First-principles data

* alpha-AlB4Lu, r2SCAN structure, axes c < a < b: PBEsol ρ₀λ product along a (constant mean free path approximation) 33.0 ×10⁻¹⁶ Ω m², b-axis ρ₀λ figure of merit in the constant-mean-free-path approximation 33.1 ×10⁻¹⁶ Ω m², (ρ₀λ)_c, constant mean free path 13.8 ×10⁻¹⁶ Ω m², resistivity × mean free path (constant MFP, based on direction-averaged conductivity) 22.6 ×10⁻¹⁶ Ω m²
* gaseous Ga(NH2), name: amidogallium: B2GP-PLYP-D3(BJ)//ωB97X-D3(BJ) (remark: not checked against measurements) adiabatic ionization potential 8.51 eV
* In2LiRh (Fm-3m), r2SCAN structure: r²SCAN + Boltzmann transport with a constant relaxation time (remark: this method missed its lab check on Hall coefficients for a constant mean free path) ordinary low-field Hall coefficient RH at 295 K (negative for electrons) 1.17 ×10⁻¹⁰ m³/C
* RuAl (Pm-3m), Al vacancy at the top of the slip by [001] on (110): PBEsol on r²SCAN geometries (remark: not checked against measurements; the reference site may not be converged; the straight path's top, though a path that relaxes sideways is lower) segregation energy at the site closest to the fault plane (negative = bound) -0.580 eV
* bare (110) face of molybdenum, reaction AlMe2(OiPr) → C5H12AlO* + H* (by C-H scission; AlMe2(OiPr) = isopropoxodimethylaluminium), 1.12 nm² cell: r²SCAN+rVV10 (remark: this method missed its lab check on barriers; a lower path may exist; other bonds change too) barrier height measured from the adsorbed state 0.29 eV, ΔE‡ relative to the separated reactants -2.59 eV, largest on-path barrier, referenced to a local minimum along the path 0.46 eV
* bare Ru(0001), surface Ru atom (bonded to 9 Ru, and to S of the adsorbate; level with the adsorbate-free surface's top heavy atom; one of 3 alike) beside reacted COS (split into CO (on Ru) and S (on Ru)), coverage 0.99 per nm²: r²SCAN on r²SCAN+rVV10 geometries (remark: other products may be lower) Ru Bader charge (ground state) 0.07 e, Q_Bader of Ru (final state, incl. core-hole charge) -0.23 e
* gas-phase reaction [La(tBu)3]2 → 2 La(tBu)3: r²SCAN-D4//PBE0-D3(BJ) (remark: not checked against measurements) ΔH_diss(298 K) 155.2 kJ mol⁻¹
* carbon dangling bond back-bonded to three silicon atoms near the interface of Al2O3 with the (0001) face of 4H-SiC, 0.9 Å into the 4H-SiC from interface 2, the C face, (000-1), of 4H-SiC against Al2O3, total charge 0, reaction: C• + H2 → C-H + H: r2SCAN (remark: one path at one site in one model; the released atom ends up bonded, not free; the start is hardly a minimum; the same calculation in HSE06 missed its lab check) IS energy referenced to the separated reactants, neutral dangling bond and gas-phase H2 0.88 eV
* YZn3 (Pnma), r2SCAN structure, axes b < a < c: r2SCAN mean Fermi velocity vF 5.08 ×10⁵ m/s
* a-InGaZnO4 at a low density of 5.53 g/cm³, O atom (bonded to 1 In, 1 Ga and 1 Zn at 1.85 to 2.05 Å), defect-free, quenched sample 2: LAK on r²SCAN geometries (remark: such values missed their lab check; a learned potential made the glass) NQCC C_Q for ¹⁷O 4.34 MHz
* GaN, point defect Rh_i, net spin 1 μB at charge +2 and 2 μB at charge +1: DD-r²SCAN + one-dimensional multiphonon theory with HSE06 coupling (remark: from an extrapolated curve; such values missed their lab check badly, and real capture can be far faster) direct multiphonon hole capture cross-section at 300 K, charge state +1 1.2e-19 cm²
* gas-phase dissociative electron attachment e⁻ + PH2(SiMe3) → PH2 + SiMe3⁻: ωB97M-V//ωB97X-D3(BJ) (remark: not checked against measurements) 0 K thermochemical limit for the reaction 2.37 eV
* vacancy-compensated Ba-doped Pca2₁ HfO2, Ba on 3.12% of cation sites and vacancies on 1.56% of O sites, (001) film at +2% biaxial strain, one quasi-random Hf31BaO63 cell: r²SCAN+rVV10 (remark: not checked against measurements) εr^S (static, mean) 23.9, out-of-plane static dielectric constant at fixed strain 24.6, average ion-clamped dielectric constant ε∞ 4.69, static relative permittivity εr along the long axis a at constant strain 20.8, εb at fixed strain (static) 26.3, static dielectric constant along the polar c axis at fixed strain 24.6
* gaseous PhCHO, name: benzaldehyde: binary-encounter-Bethe (BEB) theory on Hartree-Fock orbitals with an ωB97M-V threshold (remark: not checked against measurements) electron energy at which the ionization cross section peaks 80 eV
* formation of surface-bound Ti(N(CH3)2)3 and N(CH3)2 fragments from adsorbed Ti(N(CH3)2)4 on the (110) face of Al3Ti terminated by Al atoms: harmonic transition-state theory on r²SCAN+rVV10//rev-vdW-DF2 (remark: the same calculation in rev-vdW-DF2 missed its lab check on barriers; the barrier may be too low, as DFT didn't follow the whole path) log10 k_fwd (s⁻¹) at 200 °C 7.9, log10 k_fwd (s⁻¹) at 300 °C 8.9, log10 k_fwd (s⁻¹) at 400 °C 9.6, log10 of the reverse reaction rate per site in s⁻¹ at unit coverages and 300 °C -4.3, base-10 logarithm of the reactive sticking coefficient at 300 °C -0.4
* SnO2:Br (P42/mnm, 2.08% of the O sublattice, [Br] = 1.1×10²¹ cm⁻³), periodic array of neutral dopants, at the undoped r2SCAN lattice, site symmetry m, no spin-orbit coupling: r2SCAN (remark: not checked against measurements; another form is close in energy, and other methods may prefer it) EF − EC (undoped host with the same number of electrons in jellium) 1.297 eV
* m-O2Zr, point defect As_O, charge +2, spin 1/2, on the O site with 3 Zr at a mean 2.09 Å, about C1 symmetry, nucleus: Zr with 6 O at 2.05 to 2.21 Å and 1 As at 2.58 Å, 2.58 Å from the atom with the most spin: r²SCAN on HSE06 geometries (remark: this charge is never the stable one) Voronoi atomic spin population ρ 0.058 electrons
* reaction SiH3SiHSiH3* → SiH3SiH* + SiH3* on Si/Ti-terminated C54-TiSi2(131) (axes a < b < c): rev-vdW-DF2 (remark: not checked against measurements; an adsorbate has partly split) reaction energy relative to isolated adsorbed species, without coadsorbate interactions -0.83 eV
* PRu2 (Pnma), r2SCAN structure, axes b < a < c: r²SCAN+SOC ballistic-limit conductance per cross-sectional area, current crossing the (111) plane 0.327 ×10¹⁵ S/m²
* the gas-phase dissociative ionization e⁻ + GaMe2(NH2) → GaMe2⁺ + NH2 + 2 e⁻: PBE0-D3(BJ)//ωB97X-D3(BJ) (remark: not checked against measurements) 0 K thermochemical limit for the reaction 9.76 eV
* gas-phase reaction GaEt3 + NH3 → GaEt2(NH2) + C2H6: ωB97M(2)//PBE0-D3(BJ) (remark: not checked against measurements; the barrier from the reactants' complex may be much higher) enthalpy of activation at 298 K (one step, relative to separated reactants) 69.1 kJ mol⁻¹
* hydroxylated monoclinic HfO2(-111), with 2.3 terminal OH and 2.3 bridging OH per nm², C atom (bonded to 2 F and C) of intact adsorbed hexafluorobutadiene, coverage 0.76 per nm²: r²SCAN ΔSCF on r²SCAN+rVV10 geometries (remark: not checked against measurements; a bond of the surface opens) chemical shift ΔEb of the carbon 1s binding energy relative to carbon bonded to 2 fluorine atoms and to carbon in C4F6 vapour -1.62 eV, C 1s BE shift due to initial-state effects (ref. C bound to 2 F and C in C4F6 vapour) -0.47 eV, C 1s BE shift due to final-state effects (ref. C bound to 2 F and C in C4F6 vapour) -1.15 eV
* the aqueous cleavage of the Si-N bond of Si(OH)3-NHSiH3 (a cluster model of silicon nitride) by water (helped by F⁻), 3 further explicit waters, etchant at 1 mol/L, direct path with no adduct: ωB97M-V/SMD//B3LYP-D4 (remark: this method missed its lab check) E_elec(RC) rel. to isolated reactants -57.1 kJ mol⁻¹, electronic energy of the transition state relative to the separated reactants (Si-O forms, Si-N breaks and H transfer) 19.2 kJ/mol, electronic energy of the product complex relative to the isolated reactants -84.1 kJ mol⁻¹
* amorphous Al2O3 on amorphous SiO2, O atom (bonded to 3 Al at 1.74 to 1.92 Å; 1.0 Å into the amorphous Al2O3 from the interface) in a stack: HSE06 (remark: one small model of the interface) ground-state intrinsic atomic orbital charge q_IAO of O -0.91 e
* AuTe2I (Pmma), r2SCAN structure, axes b < c < a: LAK (remark: without dispersion, so weakly bound layers or chains may lie too far apart; its Fermi surface is small, so slight doping could change this greatly) ballistic-limit conductance per cross-sectional area, current crossing the (111) plane 0.0301 ×10¹⁵ S/m²
* In-Ga-Zn oxide (amorphous, 4:2:3 metal atomic ratio), Ga atom (bonded to 4 O; 3.82 Å from the defect) at interstitial H (charge +1; as a hydroxyl; nearest metals Ga at 2.4 Å, Zn at 2.5 Å, In at 2.5 Å, Zn at 2.7 Å and In at 2.7 Å): r2SCAN (remark: not checked against measurements; a learned potential made the glass; without the cell's charged background, about 0.2 eV higher per unit of positive charge; with the core hole its sign may differ) Ga 1s BE shift (initial state only) vs. mean Ga BE of the defect-free film -0.32 eV, initial-state Ga 1s core-level binding energy shift relative to the same atom in the defect-free structure 0.03 eV
* gaseous RhCl3, name: rhodium trichloride: ωB97X-D3(BJ) (remark: a ground state's spin is unsure) net Hirshfeld charge on the Rh atom 0.47 e, Hirshfeld charge on each Cl atom -0.16 e
* a shorted capacitor of tetragonal (P4mm) PbTiO3 (001) between Rh-ended RhAl(001) electrodes, 17 cation planes thick, ending in TiO2, CsCl-type RhAl strained to fit the film, abrupt single-domain model: TASK on r²SCAN+rVV10 geometries (remark: the same calculation in r2SCAN+rVV10 missed its lab check; the electrode is strained by up to 7.8%; carriers spilled into the film in r2SCAN+rVV10, so barriers and fields reflect a pinned band edge, not the interface; includes any change in the interface's bonding) ΔΦB for electrons (P away from electrode − P toward electrode) 1.30 eV
* the reaction CCHCH2CC* → CCH2CHC* + C* on Ir(111): harmonic transition-state theory on RPBE//rev-vdW-DF2 log10 k_fwd (s⁻¹) at 200 °C 0.0, log10 k_fwd (s⁻¹) at 300 °C 2.2, log10 k_fwd (s⁻¹) at 400 °C 3.8, log10 of the reverse reaction rate per site in s⁻¹ at unit coverages and 300 °C 0.1
* electron-impact fragmentation of CFBrI2 gas into the cation CFI2⁺ and the atomic anion Br⁻: B2GP-PLYP-D3(BJ)//ωB97X-D3(BJ) (remark: not checked against measurements) 0 K thermochemical limit for the reaction 6.79 eV
* gas-phase dissociation Si(CF3)⁺ (rearranged) → Si⁺ + CF3: ωB97M-V//ωB97X-D3(BJ) (remark: not checked against measurements) reaction energy for dissociation at 0 K 4.45 eV
* bare Mo(110) vs. amorphous Si3N4, NH2 and NH densities 4.3 and 4.3 nm⁻², initial uptake of dicarbonyl(methylcyclopentadienyl)(nitrosyl)molybdenum with no inhibitor, precursor at 10 Pa: transition-state theory on r²SCAN+rVV10 (no better than guessing on published processes) (remark: this method missed its lab check on sticking probabilities; first steps on ideal surfaces, not a film's selectivity; one patch of a glass that a learned potential made; the slab has a lower form; this approach missed its lab check on selectivity; uptake on Mo(110) may be too high) log10 uptake rate on Mo(110) minus log10 uptake rate on Si3N4 at 150 °C 11.4, log10 uptake rate on Mo(110) minus log10 uptake rate on Si3N4 at 250 °C 10.3, log10 uptake rate on Mo(110) minus log10 uptake rate on Si3N4 at 350 °C 9.5